Computed values

Q: What does DFT (PBEsol) give for Al2SbP in I-42d?
A: The formation energy is -0.20 eV/atom.

Q: What does rVV10 give for InGeS3 in P-31m?
A: The conduction-band effective mass is 0.15 mₑ.

Q: What does r2SCAN meta-GGA give for BaSrCd2 in R3m?
A: The electronic DOS in a window of about ±0.4 eV centered on the Fermi energy is 0.894 states/eV per atom.

Q: What does HSE06 hybrid DFT give for the (10-11) surface of Co in P6/mmm (9.8 Å film) (remark: doubtful: the cells may be in different spin or electronic states, so their differences needn't come from the stated change)?
A: The electronic DOS in a window of about ±0.2 eV centered on the Fermi energy is 0.269 states/eV per atom and the spin polarization near the Fermi level is -10.50 %.

Q: What does PET-OMat-S (machine-learned potential) give for the (100) surface of Ti3W4 in Fmm2 (7.9 Å film)?
A: The E_surf is 2.70 J/m^2.

Task: estimate the HSE06 hybrid DFT result for the (100) surface of Ag2Sn in I4/mmm (7.3 Å film) (remark: doubtful: it includes the strain energy of another functional's geometry).
Answer: E_surf 0.67 J/m^2

Q: What does DFT (PBEsol) give for the (010) surface of Cs2LiSb in Cmcm (17.5 Å film)?
A: The electron affinity is 1.96 eV.

Q: What does DFT-LDA give for PdCuAg3Au3 in C2?
A: The electronic DOS in a window of about ±0.4 eV centered on the Fermi energy is 0.324 states/eV per atom.

Q: What does BEEF-vdW give for aluminum on the zinc site in In2MnZnF6 in Fm-3m (1 in 4) (remark: doubtful: the moment doesn't fit the electron count, so bands are partly filled on this k-mesh)?
A: The M_tot per cell is 19.56 μB and the largest local spin magnetic moment μ_spin is 4.546 μB.

Task: estimate the r2SCAN meta-GGA result for a neutral Ti vacancy in C49 TiSi2 in Cmcm (30-atom cell).
Answer: electronic DOS in a window of about ±0.4 eV centered on the Fermi energy 0.265 states/eV per atom

Task: estimate the HSE06 hybrid DFT result for the (11-20) surface of AuGa in P63/mmc (9.6 Å film) (remark: doubtful: it includes the strain energy of another functional's geometry).
Answer: E_surf 0.86 J/m^2

Q: What does r²SCAN+D3(BJ) give for tantalum on the niobium site in Hf2NbS3Te3 in P3m1 (1 in 4) (remark: doubtful: the cells may differ in a second way, such as a distortion that only some of them made, so their differences needn't come from the stated change)?
A: The doped-site bond distance d_avg, averaged over the 3 nearest neighbours is 2.431 Å.

Q: What does DFT (PBEsol) give for a neutral P vacancy in Ca2Au2PSb in P3m1 (24-atom cell, from the pure elements)?
A: The E_f is 2.06 eV.

Q: What does mTASK give for the Hf3N4 (10-11) surface in R-3m (14.6 Å film)?
A: The IP is 4.89 eV.

Task: estimate the HISS+SOC result for the (110) surface of Pb2Sn2S3Se in P4mm (14.7 Å film).
Answer: calculated electronic band gap 0.77 eV

Task: estimate the DFT-LDA result for YScSb in P4/nmm.
Answer: electronic DOS in a window of about ±0.2 eV centered on the Fermi energy 0.903 states/eV per atom

Task: estimate the EAM (force field) result for Co2NiAg in I4/mmm.
Answer: VRH shear modulus G 41.60 GPa, Hill Young's modulus EH 114.0 GPa, elastic stiffness constant C11 171.2 GPa, elastic stiffness constant C12 138.7 GPa, elastic stiffness constant C13 130.2 GPa and elastic stiffness constant C33 182.1 GPa

Q: What does HSE06 hybrid DFT give for SrNi2Si2 in I4/mmm (remark: doubtful: it includes the strain energy of another functional's geometry)?
A: The formation energy is -0.52 eV/atom.

Task: estimate the r2SCAN meta-GGA result for the Nb2RhAu2 (010) surface in Immm (8.0 Å film).
Answer: E_vac − EF 4.53 eV

Q: What does HSE06+D3(BJ) give for bismuth on the selenium site (site 2 of 2) in NbSe2 in P6_3/mmc (1 in 32) (remark: doubtful: the cells may differ in a second way, such as a distortion that only some of them made, so their differences needn't come from the stated change)?
A: The electronic DOS in a window of about ±0.4 eV centered on the Fermi energy is 0.424 states/eV per atom.

Q: What does DFT (PBEsol) give for TiPt12Sn3 in P4/mmm?
A: The electronic DOS in a window of about ±0.4 eV centered on the Fermi energy is 0.367 states/eV per atom.

Task: estimate the WC result for selenium on the nickel site in 2H-BaNiO3 (1 in 6) (remark: doubtful: it includes the strain energy of another functional's geometry).
Answer: substitution energy E_sub 2.79 eV

Task: estimate the BEEF-vdW result for a neutral Ru vacancy (11-fold site) in CaRu6P4 in P-6m2 (33-atom cell, from the pure elements) (remark: doubtful: it includes the strain energy of another functional's geometry).
Answer: E_f 1.56 eV

Q: What does MACE-MPA-0 (machine-learned potential) give for Cd3ZnSTe3 in R3m?
A: The formation energy is -0.50 eV/atom.

Q: What does DFT-LDA give for gallium on the tin site (site 2 of 3) in MgLa2Sn8 in Cmmm (1 in 24) (remark: doubtful: it includes the strain energy of another functional's geometry)?
A: The substitution energy E_sub is 0.15 eV.

Task: estimate the r2SCAN meta-GGA result for LaHg2Zn in Fm-3m.
Answer: cell length a 7.276 Å

Task: estimate the DFT (PBEsol) result for tungsten on the tantalum site in TaMnGe in P-62m (1 in 9) (remark: doubtful).
Answer: electronic DOS in a window of about ±0.4 eV centered on the Fermi energy 0.601 states/eV per atom, spin polarization near the Fermi level 1.70 %, M_tot per cell 3.127 μB and largest local spin magnetic moment μ_spin 1.859 μB

Q: What does MACE-MPA-0 (machine-learned potential) give for a neutral vacancy on the lanthanum sublattice in Mg4LaCu in P-62m (54-atom cell, from the pure elements)?
A: The E_f is 2.52 eV.

Task: estimate the EAM (force field) result for ZrNi5Pt3 in Imm2.
Answer: volume per atom 13.1 Å^3/atom

Q: What does DFT (PBEsol) give for Hf2WCr3 in R-3m?
A: The K0 is 212 GPa.

Q: What does PET-OMat-S (machine-learned potential) give for neutral antisite silver on the gold sublattice (site 2 of 2) in Au2Ag in Pnma (24-atom cell, Au-rich)?
A: The E_f is 0.15 eV.

Q: What does r2SCAN meta-GGA give for barium on the niobium site in NbO in Pm-3m (1 in 12)?
A: The substitution energy E_sub is 3.67 eV.